r2SCAN+rVV10 predicts that BiRaO2Br (I41/amd) has an orientation-averaged dn/dp of 20.66 10⁻³ per GPa, a max. stress optical coefficient (SOC) of 11 per TPa, a largest longitudinal-mode acousto-optic figure of merit of 32.8 10⁻¹⁵ s³/kg and a maximum Brillouin figure of merit n⁷p²/(ρv) of 362.6 10⁻⁹ m² s/kg.

r2SCAN+rVV10 gives ZnBeH4 (C2221) an orientation-averaged dn/dp of 36.84 10⁻³ per GPa, a max. stress optical coefficient (SOC) of 18 per TPa, a largest longitudinal-mode acousto-optic figure of merit of 23.87 10⁻¹⁵ s³/kg and a maximum Brillouin figure of merit n⁷p²/(ρv) of 704.1 10⁻⁹ m² s/kg.

r2SCAN+rVV10 predicts that rhombohedral perovskite cesium germanium chloride has an orientation-averaged dn/dp of 138.99 10⁻³ per GPa, a max. stress optical coefficient (SOC) of 70.12 per TPa, a largest longitudinal-mode acousto-optic figure of merit of 394.39 10⁻¹⁵ s³/kg and a maximum Brillouin figure of merit n⁷p²/(ρv) of 6034 10⁻⁹ m² s/kg.

r2SCAN+rVV10 gives K2WS4 (Pnma) an orientation-averaged dn/dp of 63.35 10⁻³ per GPa, a max. stress optical coefficient (SOC) of 40.06 per TPa, a largest longitudinal-mode acousto-optic figure of merit of 161.1 10⁻¹⁵ s³/kg and a maximum Brillouin figure of merit n⁷p²/(ρv) of 1969.6 10⁻⁹ m² s/kg.

r2SCAN+rVV10 predicts that K2SiP2 (Ibam) has an orientation-averaged dn/dp of 11.93 10⁻³ per GPa, a max. stress optical coefficient (SOC) of 28.5 per TPa, a largest longitudinal-mode acousto-optic figure of merit of 17.96 10⁻¹⁵ s³/kg and a maximum Brillouin figure of merit n⁷p²/(ρv) of 976.4 10⁻⁹ m² s/kg.

r2SCAN+rVV10 predicts that cesium hexachlorotantalate (R-3) has an orientation-averaged dn/dp of 59.65 10⁻³ per GPa, a max. stress optical coefficient (SOC) of 27.24 per TPa, a largest longitudinal-mode acousto-optic figure of merit of 78.6 10⁻¹⁵ s³/kg and a maximum Brillouin figure of merit n⁷p²/(ρv) of 591.2 10⁻⁹ m² s/kg.

r2SCAN+rVV10 predicts that SrKPS4 (Pnma) has an orientation-averaged dn/dp of 38.80 10⁻³ per GPa, a largest longitudinal-mode acousto-optic figure of merit of 52 10⁻¹⁵ s³/kg and a maximum Brillouin figure of merit n⁷p²/(ρv) of 968.8 10⁻⁹ m² s/kg.

r2SCAN+rVV10 gives AgYS2 (P-3m1) an orientation-averaged dn/dp of 25.22 10⁻³ per GPa, a largest longitudinal-mode acousto-optic figure of merit of 68.11 10⁻¹⁵ s³/kg and a maximum Brillouin figure of merit n⁷p²/(ρv) of 3027 10⁻⁹ m² s/kg.

r2SCAN+rVV10 gives barium tellurite (P21/m) an orientation-averaged dn/dp of 15.58 10⁻³ per GPa, a max. stress optical coefficient (SOC) of 24.38 per TPa, a largest longitudinal-mode acousto-optic figure of merit of 49.2 10⁻¹⁵ s³/kg and a maximum Brillouin figure of merit n⁷p²/(ρv) of 509.6 10⁻⁹ m² s/kg.

DFT (r2SCAN) gives magnesium arsenide (Pbcn) an orientation-averaged dn/dp of -7.80 10⁻³ per GPa, a max. stress optical coefficient (SOC) of 17.51 per TPa, a largest longitudinal-mode acousto-optic figure of merit of 6.61 10⁻¹⁵ s³/kg and a maximum Brillouin figure of merit n⁷p²/(ρv) of 232 10⁻⁹ m² s/kg.

r2SCAN+rVV10 predicts that RbCl3 (R-3m) has an orientation-averaged dn/dp of 40.65 10⁻³ per GPa, a max. stress optical coefficient (SOC) of 47.12 per TPa, a largest longitudinal-mode acousto-optic figure of merit of 66.84 10⁻¹⁵ s³/kg and a maximum Brillouin figure of merit n⁷p²/(ρv) of 1067 10⁻⁹ m² s/kg.

r2SCAN+rVV10 gives Cs2Pb2O3 (R-3m) an orientation-averaged dn/dp of 28.44 10⁻³ per GPa, a max. stress optical coefficient (SOC) of 15.9 per TPa, a largest longitudinal-mode acousto-optic figure of merit of 38.08 10⁻¹⁵ s³/kg and a maximum Brillouin figure of merit n⁷p²/(ρv) of 508.5 10⁻⁹ m² s/kg.